Computed values

Task: estimate the r²SCAN result for PbMg4Te3Se2 (space group C2/m).
Answer: formation energy -1.01 eV/atom

Task: estimate the AM05 result for BaIn2Sb (space group P4mm).
Answer: formation energy -0.50 eV/atom

Q: What does r²SCAN+SOC give for LaPt2ZnSi2 (space group P-3m1)?
A: The formation energy is -0.87 eV/atom.

Task: estimate the HSE06 result for Ge2TiNbO6 (space group R3) (remark: doubtful: it includes the strain energy of another functional's geometry).
Answer: formation energy -2.11 eV/atom

Q: What does r²SCAN give for Zr2Pb2CGe3 (space group Pmm2)?
A: The formation energy is 0.39 eV/atom.

Task: estimate the HSE06+D3(BJ) result for Pd3PtS8 (space group P-3m1) (remark: doubtful: it includes the strain energy of another functional's geometry).
Answer: formation energy -0.34 eV/atom

Task: estimate the PBEsol result for K4Na2AsSb (space group P-6m2).
Answer: formation energy -0.40 eV/atom

Q: What does r²SCAN+SOC give for Hf4PbGe (space group I422)?
A: The formation energy is -0.34 eV/atom.

Task: estimate the HSE06 result for SrCa2Si (space group P4/mmm).
Answer: formation energy -0.10 eV/atom

Q: What does SCAN give for Ni5Al3 (space group Cmmm) (remark: doubtful: it includes the strain energy of another functional's geometry)?
A: The formation energy is -0.65 eV/atom.

Task: estimate the r²SCAN result for Au3TaSeTe3 (space group R3m).
Answer: formation energy -0.28 eV/atom

Q: What does PBEsol give for MgCdZr2Zn2 (space group Imma)?
A: The formation energy is -0.14 eV/atom.

Task: estimate the r²SCAN+rVV10+SOC result for Hg2GeSiBi4 (space group I-4).
Answer: formation energy 0.25 eV/atom

Q: What does PET-MAD-S 1.6 (machine-learned potential) give for Pt2CuAl (space group P4mm)?
A: The formation energy is -0.50 eV/atom.

Task: estimate the PBEsol+D3(BJ) result for Cd2Hg3STe4 (space group Cm) (remark: doubtful: it includes the strain energy of another functional's geometry).
Answer: formation energy -0.16 eV/atom

Task: estimate the MACE-MPA-0 (machine-learned potential) result for LaScGeO5 (space group C2/c).
Answer: formation energy -3.04 eV/atom

Task: estimate the PBEsol result for CsRbPbBrI3 (space group Imm2).
Answer: formation energy -1.35 eV/atom

Task: estimate the PBEsol result for MgTi2Pd3 (space group P4/mmm).
Answer: formation energy -0.60 eV/atom

Task: estimate the PBEsol result for Cd2Ga2O5 (space group R3m).
Answer: formation energy -1.41 eV/atom

Task: estimate the LDA result for CaBi2ZrO6 (space group R-3).
Answer: formation energy -2.65 eV/atom

Task: estimate the PBEsol result for InAl2P2Sb (space group Cm).
Answer: formation energy -0.25 eV/atom

Task: estimate the RPA@r²SCAN result for AgCu (space group P6_3/mmc).
Answer: formation energy 0.37 eV/atom

Q: What does r²SCAN+D3(BJ) give for AlGeTe (space group R-3m)?
A: The formation energy is -0.32 eV/atom.

Q: What does r²SCAN+rVV10 give for Bi2P2Te4IBr3 (space group Cm) (remark: doubtful: it includes the strain energy of another functional's geometry)?
A: The formation energy is -0.36 eV/atom.

Q: What does PET-MAD-S 1.6 (machine-learned potential) give for SrLi6F8 (space group R-3)?
A: The formation energy is -3.33 eV/atom.

Task: estimate the PBEsol result for MoRuNi2 (space group I-4m2).
Answer: formation energy -0.04 eV/atom

Task: estimate the r²SCAN+rVV10 result for Mn3Fe5 (space group R32).
Answer: formation energy 0.23 eV/atom

Q: What does r²SCAN+D3(BJ) give for VSn3Se8 (space group P2/m)?
A: The formation energy is -0.49 eV/atom.

Task: estimate the LDA result for Y4Ga2O (space group I4/mmm).
Answer: formation energy -1.34 eV/atom

Task: estimate the r²SCAN+D4 result for Cs3Bi3SeS5 (space group Cm) (remark: doubtful: it includes the strain energy of another functional's geometry).
Answer: formation energy -0.94 eV/atom

Task: estimate the PET-OMAD-S (machine-learned potential) result for InAl5As6 (space group C222).
Answer: formation energy -0.39 eV/atom

Task: estimate the r²SCAN+D3(BJ) result for BaIn2SnO6 (space group R3) (remark: doubtful: it includes the strain energy of another functional's geometry).
Answer: formation energy -2.10 eV/atom